At the PET-MAD-S 1.6 (machine-learned potential) level, the (010) surface of CsAu$_{2}$P [No. 63] (14.4 Å slab) shows a surface energy γ of 0.2 J/m^2. According to GW (G0W0@r2SCAN), a neutral C vacancy (site 3 of 4) in SnSi7C8 [C2] (48-atom cell) (remark: doubtful: the run may have ended in a false, metastable or unconverged electronic or spin state) has a calculated width of the largest electronic gap close to E$_{F}$ of 1.200 eV and a calculated energy separation between the highest filled and lowest empty states of 0.677 eV. At the r2SCAN+rVV10 level, the (100) surface of BaCoSi [No. 129] (3.9 Å slab) shows a work function of 3.5 eV. According to DFT (r2SCAN), neutral antisite Cu on the Al sublattice (site 1 of 6) in Ru$_{2}$Ni$_{3}$CuAl$_{6}$ [No. 99] (48-atom cell, chemical potentials of the pure elements) (remark: doubtful) has a defect formation energy of 2.5 eV. According to optPBE-vdW, a neutral vacancy on the La sublattice in La$_{2}$Pd$_{3}$AuAs$_{4}$ [No. 115] (30-atom supercell) has a DOS within ~0.4 eV of E$_{F}$ of 0.411 states/eV per atom. At the N12 level, Bi$_{2}$Sb$_{2}$SeTe$_{5}$ [No. 12] shows a calculated width of the largest electronic gap close to E$_{F}$ of 0.217 eV and a calculated energy separation between the highest filled and lowest empty states of 0.217 eV. According to TM, NaO$_{3}$ [No. 44] has a DOS within ~0.2 eV of E$_{F}$ of 0.340 states/eV per atom and a mean carrier speed at the Fermi energy of 2.214 10⁵ m/s. At the hybrid DFT (HSE06) level, a substitutional Ag impurity at the Pt site in BaPtSnGe$_{2}$ [No. 107] (1 in every 5 substituted) shows a substitutional energy of 1.7 eV. At the DFT (r2SCAN) level, neutral interstitial Li in Ba$_{3}$Mn$_{2}$WO$_{9}$ [No. 164] (30-atom cell, chemical potentials of the pure elements) shows a defect formation energy of 0.4 eV. At the v2-sregTM level, a (110) slab of ZrPd$_{2}$In (thickness of about 9 Å, with substitution of the outermost In by Sn) shows a DOS within ~0.2 eV of E$_{F}$ of 0.758 states/eV per atom. At the PET-OMat-S+D3(BJ) (machine-learned potential) level, a substitutional Zn impurity at the Si site (site 2 of 2) in moganite (SiO$_{2}$) (1 in every 18 substituted) shows a substitutional energy of 8.9 eV. According to hybrid DFT (HSE06), Mg$_{6}$Zn$_{2}$S$_{3}$O$_{2}$SeTe$_{2}$ [No. 25] (remark: doubtful: it includes the strain energy of another functional's geometry) has a ΔH$_{f}$ of -1.3 eV/atom.